First-principles data

When α-silver gallium oxide (space group R3̄m, No. 166) is calculated with DFT (r2SCAN), the median of the optical transition energies is 5.461 eV.
We ran vdW-DF3-opt1 on Hg₂S₃Te₂Zn₃ (space group R3m, No. 160) and found that its atomic volume is 25.2 Å3/atom.
When V3CoIr2 (space group C2/m) is calculated with r2SCAN+rVV10, the E_form is -0.38 eV/atom.
We ran r2SCAN+rVV10 on Bi₂CaHfO₆ (space group R3, No. 146) and found that its atomic volume is 14.7 Å3/atom.
We ran PET-MAD-S 1.6+D3(BJ) (machine-learned potential) on ordered ZnS₀.₂₅Se₀.₇₅ (space group P4̄3m, No. 215) (under 2 GPa) and found that its isotropic average of the lattice thermal conductivity tensor at 300 K is 19.83 W/(m·K) and its orientation-averaged phonon thermal conductivity at 300 K for isotopically pure material is 20.69 W/(m·K).
We ran DFT (PBEsol) on ordered Hf₀.₅Zr₀.₅Mn₂ (space group F4̄3m, No. 216) (-0.5% [110] uniaxial strain) and found that its lowest optical phonon frequency at Γ (imaginary shown as negative) is 132.2 1/cm.
When C₃Hf₂Zr (space group I4/mmm, No. 139) is calculated with DFT (r2SCAN), the E_form is -1.11 eV/atom.
When BaRuIn3 (space group Pm-3m) is calculated with hybrid DFT (HSE06), the DOS near EF (about ±0.2 eV) is 0.538 states/eV per atom, the polycrystalline shear modulus in the Voigt-Reuss-Hill approximation is 34.92 GPa, the E_Hill is 89.34 GPa, the stiffness matrix element C11 is 174.3 GPa, the stiffness matrix element C12 is 13.93 GPa and the stiffness matrix element C44 is 18.47 GPa.
When Y6C3Se2S (space group C2/m) is calculated with DFT (r2SCAN), the E_form is -1.50 eV/atom.
When BiOTe (space group I4/mmm, No. 139) is calculated with DFT (PBEsol), the stiffness matrix element C33 is 100.1 GPa, the stiffness matrix element C44 is 3.89 GPa and the polycrystalline Poisson's ratio ν (Hill average) is 0.402.
When HInOSe (space group P2₁/m, No. 11) is calculated with DFT (r2SCAN), the atomic volume is 17.2 Å3/atom.
We ran hybrid DFT (HSE06) on PNO (space group Cc) (+1% biaxial strain in the (001) plane) and found that its calculated band gap Eg is 6.70 eV.